one K atom on free-standing monolayer 1H-WS2 with a vacancy of one W and three of its S neighbours (cut from the upper face) by rev-vdW-DF2 on r²SCAN+rVV10 geometries (remark: not checked against measurements) → E_a for penetration of the sheet from above, from the landing site 3.30 eV, energy barrier for penetration through the sheet from below, measured from the landing site 3.32 eV
lone tungsten atom on a free-standing one-layer 1T-TiS2 membrane with two S vacancies, one in each face and as near each other as possible by r²SCAN+rVV10 (remark: not checked against measurements; the empty opening is metastable; a trap on the path costs more to leave; assumes that the spin changes freely) → penetration barrier through the sheet from the landing site 1.13 eV
one K atom on free-standing monolayer 1T-HfS2 with two S vacancies, one in each face and as close as they can be by r²SCAN+rVV10 (remark: not checked against measurements) → penetration barrier through the sheet from the landing site 2.98 eV
one Ir atom on free-standing monolayer 1H-MoS2 with one S vacancy in the upper face, at 4% biaxial tension by HSE06+rVV10 on r²SCAN+rVV10 geometries (remark: not checked against measurements; leaving the opening costs more) → E_a for penetration of the sheet from above, from the landing site 1.66 eV, energy barrier for penetration through the sheet from below, measured from the landing site 1.66 eV
single Pb atom on freestanding monolayer h-BN with a single B vacancy whose 3 rim atoms are exchanged for O by rev-vdW-DF2 on r²SCAN+rVV10 geometries (remark: not checked against measurements; assumes that the spin changes freely) → penetration barrier through the sheet from the landing site 5.57 eV
Mo (single atom) / free-standing pristine 1L 1T-HfS2 by RPBE on r²SCAN+rVV10 geometries (remark: not checked against measurements) → penetration barrier through the sheet from the landing site 2.60 eV
one Cl atom on free-standing monolayer h-BN with a divacancy by r²SCAN+rVV10 (remark: r2SCAN+rVV10 missed the one such barrier measured; bonds of the sheet break open; only between two bound sites, not for getting free; leaving the opening costs more) → penetration barrier through the sheet from the landing site 0.80 eV
one Rh atom on free-standing monolayer h-BN with a 21.8° tilt boundary of pentagons and heptagons, with B-B bonds by r²SCAN+rVV10 (remark: not checked against measurements) → E_a for penetration of the sheet from above, from the landing site 3.21 eV, energy barrier for penetration through the sheet from below, measured from the landing site 2.65 eV
one Pd atom on free-standing monolayer 1H-MoS2 with O in place of both S atoms of one column by rev-vdW-DF2 on r²SCAN+rVV10 geometries (remark: not checked against measurements) → penetration barrier through the sheet from the landing site 4.95 eV
single Cr atom on free-standing pristine h-BN monolayer by r²SCAN+rVV10 (remark: not checked against measurements; assumes that the spin changes freely) → penetration barrier through the sheet from the landing site 6.04 eV
one Mg atom on a free-standing pristine NbS2 monolayer with the trigonal prismatic 1H structure by rev-vdW-DF2 (remark: not checked against measurements) → penetration barrier through the sheet from the landing site 4.11 eV
W adatom on substrate-free graphene with a 5/7-ring tilt grain boundary of misorientation 21.8° by r²SCAN+rVV10 (remark: not checked against measurements; assumes that the spin changes freely) → penetration barrier through the sheet from the landing site 2.94 eV
one Zr atom on free-standing monolayer h-BN with a four-atom hole (one N and its three neighbours) by r²SCAN+rVV10 (remark: not checked against measurements; the atom falls into the opening, which then holds it; leaving the opening costs more) → penetration barrier through the sheet from the landing site 0.00 eV
Fe adatom on free-standing DV-graphene by r²SCAN+rVV10 (remark: not checked against measurements; may not be converged; leaving the opening costs more) → penetration barrier through the sheet from the landing site 0.17 eV
Rh (single atom) / free-standing pristine 1L 1T-TiS2 by r²SCAN+rVV10 (remark: not checked against measurements) → penetration barrier through the sheet from the landing site 1.69 eV
single Bi atom on freestanding 1T-SnS2 monolayer with one S vacancy in the top S layer by RPBE on r²SCAN+rVV10 geometries (remark: not checked against measurements; may not be converged; from below, a trap on the path costs more to leave) → E_a for penetration of the sheet from above, from the landing site 2.04 eV, energy barrier for penetration through the sheet from below, measured from the landing site 2.14 eV
single Cd adatom on freestanding graphene with a four-atom hole (one C and its three neighbours) passivated by one H per rim atom (6 rim atoms) by r²SCAN+rVV10 (remark: not checked against measurements; assumes that the spin changes freely) → penetration barrier through the sheet from the landing site 2.49 eV
single Rh atom on freestanding 1T-ZrS2 monolayer with one S vacancy in the top S layer by RPBE on r²SCAN+rVV10 geometries (remark: not checked against measurements) → E_a for penetration of the sheet from above, from the landing site 1.21 eV, energy barrier for penetration through the sheet from below, measured from the landing site 1.92 eV
one gold atom on free-standing graphene with a double vacancy whose 4 edge atoms are replaced by oxygen by r²SCAN+rVV10 (remark: not checked against measurements) → penetration barrier through the sheet from the landing site 2.44 eV
one gold atom on an unsupported, defect-free monolayer of InSe by r²SCAN+rVV10 (remark: not checked against measurements; may not be converged; a trap on the path costs more to leave) → penetration barrier through the sheet from the landing site 0.36 eV
one Cl atom on free-standing graphene with a six-atom hole (one ring) whose 6 rim atoms each carry one H by RPBE-D3(0) on r²SCAN+rVV10 geometries (remark: r2SCAN+rVV10 missed the one such barrier measured; partly strain, at r2SCAN+rVV10's lattice constant) → penetration barrier through the sheet from the landing site 1.57 eV, transition-state energy for permeation relative to the free atom -0.13 eV, energy relative to ½ Cl2 (at the transition state for passing through) 1.17 eV
single W atom on freestanding 1T-PtSe2 monolayer with one Se vacancy in the top Se layer by r²SCAN+rVV10 (remark: not checked against measurements; may not be converged; a trap on the path costs more to leave; from below, a trap on the path costs more to leave; assumes that the spin changes freely) → E_a for penetration of the sheet from above, from the landing site 3.00 eV, energy barrier for penetration through the sheet from below, measured from the landing site 0.02 eV
Mo adatom on substrate-free graphene with a 5/7-ring tilt grain boundary of misorientation 21.8° by r²SCAN+rVV10 (remark: not checked against measurements; assumes that the spin changes freely) → penetration barrier through the sheet from the landing site 4.69 eV
one Cr atom on a free-standing pristine MoSe2 monolayer with the trigonal prismatic 1H structure by RPBE on r²SCAN+rVV10 geometries (remark: not checked against measurements; assumes that the spin changes freely) → penetration barrier through the sheet from the landing site 1.50 eV